Simulation summary

| Compound | Symmetry | experimental value | Method | Formation enthalpy [eV atom⁻¹] |
|---|---|---|---|---|
| α-SrSiO₃ | - | formation enthalpy -3.3868 eV/atom (298 K) | r2SCAN+rVV10 | -3.31 |
| Cu2GaAlSe4 | I-4 | - | HSE06 hybrid DFT | -0.72 |
| monoclinic Mo₃Cr₂MnB₄ (molybdenum chromium manganese boride) | Pm, monoclinic | - | r2SCAN meta-GGA | -0.41 |
| tetragonal Ti₃SiO₈ | I4̄2m, tetragonal | - | r2SCAN meta-GGA | -3.12 |